With LAK on r²SCAN geometries, we obtain for a Zn atom (bonded to 4 O; 3.55 Å from the defect) at an O vacancy (charge +2; the missing O was bonded to 1 Ga and 3 Zn; nearest metals Ga at 2.1 Å, Zn at 2.2 Å, Zn at 2.2 Å, Zn at 2.2 Å and Ga at 3.0 Å) in amorphous ternary oxide containing gallium and zinc in a mole ratio of 1 to 1 (remark: such values missed their lab check; a learned potential made the glass; includes a lasting rearrangement of the glass) a ⁶⁷Zn quadrupole coupling C_Q (eQV_zz/h) of 27.9 MHz.
With HSE06+D3(BJ)//r²SCAN+rVV10, we obtain for a single Cu atom adsorbed on clean InAs(110) (remark: the same calculation in r2SCAN+rVV10 missed its lab check on metal adatoms; the adatom is metastable, as it's lower once it enters or rearranges the surface) an adatom adsorption energy, E_ads = E(slab+atom) − E(slab) − E(atom) of -2.102 eV.
With ωB97M-V//r²SCAN+rVV10, we obtain for the reaction Mg* + CH3OH(g) → Mg(OCH3)* + H* (on O) at a top Mg atom (originally bonded to 5 O) on MgO(100) at zero adsorbate coverage (A = 1.41 nm² per surface cell) (remark: not checked against measurements; a state may be metastable) a ΔE_rxn for the ligand-uptake step of 0.48 eV.
With r²SCAN+rVV10, we obtain for Al-doped t-Hf0.5Zr0.5O2 (P42/nmc) with 6.25% cation substitution, 1.56% charge-compensating and 1.56% uncompensated O vacancies per O site (zero external stress, random alloy modelled by one Hf15Zr15Al2O62 SQS) an average volume per cation of 32.90 Å3.
Calculations on one platinum atom on a free-standing graphene sheet with a 21.8° tilt boundary of 5- and 7-membered carbon rings (relaxed adsorption geometry) with r²SCAN+rVV10 yield a Q_B(Pt) of 0.02 e, a m_Hirshfeld(Pt) of 0.00 μ_B, a total magnetic moment of 0 μ_B and a d_min(Pt–C) of 2.05 Å.
Calculations on the gas-phase dissociative ionization e⁻ + Al(OH) → Al + OH⁺ + 2 e⁻ with B2GP-PLYP-D3(BJ)//ωB97X-D3(BJ) (remark: not checked against measurements) yield a thermodynamic energy threshold E_thr at 0 K of 18.51 eV.
Calculations on Ti substituting for Zr (Ti_Zr) in hafnium zirconate (HfZrO4) (P-1) (ordered alloy, chemical potentials referenced to the elemental phases) with r²SCAN with HSE06 band edges (remark: not checked against measurements) yield a defect formation energy at mid-gap of 1.72 eV and an equilibrium charge state for a mid-gap Fermi level of 0.00 e.
Calculations on an N atom (in C8H20N2Si; bonded to 2 C and Si, and to Ru of the surface) of reacted SiH2(NEt2)2 (split into C8H20N2Si (on Ru) and 2 × H (on Ru)) on bare Ru(0001) surface (θ = 0.63 nm⁻²) with r²SCAN on r²SCAN+rVV10 geometries (remark: other products may be lower) yield an atoms-in-molecules (AIM) charge on N in the ground state of -1.42 e, a q_Bader(N) with the core hole (hole charge included) of -1.29 e and a Bader electrons gained by the adsorbate upon core-hole creation (overestimates the charge transfer) of 0.67.
With RPBE ΔSCF on r²SCAN+rVV10 geometries, we obtain for a Ga atom (in CH3Ga; bonded to C, and to 2 Ru of the surface) of reacted GaMe3 (split into CH3Ga (on Ru), CH3 (on Ru) and CH3 (on Al and Ru)) on bare RuAl(110) (coverage 1.00 per nm²) (remark: not checked against measurements; other products may be lower) a core-level Ga 2p3/2 binding-energy shift (relative to Ga bonded to 3 C in gaseous GaMe3, after adding the adsorbate-free surface's work function) of -2.27 eV.
With CCSD(T)//ωB97X-D3(BJ), we obtain for the gas-phase DEA channel Ru(CO)(PH3) + e⁻ → Ru(PH3)⁻ + CO (remark: not checked against measurements; a ground state's spin is unsure) a thermodynamic energy threshold E_thr at 0 K of 1.32 eV.
Calculations on an O atom (bonded to 1 In, 1 Ga and 2 Zn at 1.92 to 2.23 Å) in amorphous phase of In-Ga-Zn-O with 2:1:3 cation stoichiometry (pristine structure from quench run 1) with LAK on r²SCAN geometries (remark: such values missed their lab check; a learned potential made the glass; the sign means little, as η is near 1) yield an oxygen-17 quadrupolar coupling C_Q of -1.80 MHz.
With ωB97X-D3(BJ), we obtain for the gas-phase oxidative-addition pathway from RhCl(PF3) + NH3 to RhH(NH2)Cl(PF3) a q_Hirshfeld(Rh) in the first reactant of 0.35 e, a length of the reacting N–H bond in the second reactant of 1.01 Å, a Mayer bond order of the second reactant's reacting nitrogen–hydrogen bond of 1.00 and a Hirshfeld charge on N in the second reactant of -0.33 e.
Calculations on a Ga atom (bonded to 4 O; 2.71 Å from the defect) at an O vacancy holding two H (charge 0; as two H on metals; the missing O was bonded to 1 In, 1 Ga and 2 Zn; nearest metals Zn at 1.7 Å, Ga at 1.9 Å, Zn at 2.3 Å, In at 2.4 Å and Zn at 3.5 Å) in amorphous phase of In-Ga-Zn-O with 1:3:2 cation stoichiometry with LAK on r²SCAN geometries (remark: such values missed their lab check; a learned potential made the glass) yield a C_Q (e²qQ/h) of ⁷¹Ga of -20.5 MHz.
Calculations on the gas-phase dissociation W(O)Me⁻ → WMe + O⁻ with ωB97M-V//ωB97X-D3(BJ) (remark: not checked against measurements) yield a D(0 K) of 7.20 eV.
Calculations on the reaction Mo(N(CH3)2)* → Mo* + N(CH3)2* on Si-terminated tetragonal MoSi2(112) with optB88-vdW//rev-vdW-DF2 (remark: the same calculation in rev-vdW-DF2 missed its lab check; the saddle has no imaginary mode on a rigid slab; the barrier may be too low, as DFT didn't follow the whole path) yield an activation energy from the adsorbed reactant of 0.96 eV.
Calculations on heavily tin-doped GaN (P63mc, 2.78% of the gallium replaced, 1.2×10²¹ dopant atoms/cm³) (periodic neutral impurities, r2SCAN lattice of the undoped host, spin-orbit coupling neglected) with r2SCAN (remark: not checked against measurements) yield a theoretical band gap of the pristine host of 2.327 eV.